DFT results

* Lu2Sc2Cu4O4Se3S (I4mm, #107): HSE06 (remark: doubtful: it includes the strain energy of another functional's geometry) energy of mixing from LuScCu2O2Se2 and LuScCu2O2S2 in the P4mm structure 3.393 meV/atom